1. Cs3Tl2InO6 (C2/m): PBEsol orientationally averaged electronic relative permittivity εr,∞ 5.358, orientationally averaged refractive index in the long-wavelength limit 2.315
2. TlInSeCl6 (I-4), -2.4% uniaxial strain along [001], other dimensions held: HSE06 calculated minimum direct band gap 3.062 eV
3. Cs3SbS3 (R3m): B1WC calculated VBM–CBM gap 3.46 eV
4. Sc4AsP2Te (Cmmm): PET-OMat-S (machine-learned potential) minimum optical phonon frequency ω_min at the Γ point (imaginary modes negative) 101.6 1/cm
5. ScAgO2 (P6_3/mmc), +0.5% biaxial strain in the (0001) plane: r²SCAN reciprocal of the direction-averaged inverse hole effective mass 1.704 m₀, strain energy per atom 0.337 meV per atom, mean in-plane stress σ∥ (positive = tensile) 1.200 GPa
6. Pb2CrO4 (I4/mmm), on the lattice of Ba2CrO4: PBEsol minimum optical phonon frequency ω_min at the Γ point (imaginary modes negative) -104.5 1/cm
7. C40 VSi2: AM05 electronic DOS in a window of about ±0.2 eV centered on the Fermi energy 0.580 states/eV per atom
8. AgRh3Cu6 (Pm): LDA electronic DOS in a window of about ±0.4 eV centered on the Fermi energy 0.757 states/eV per atom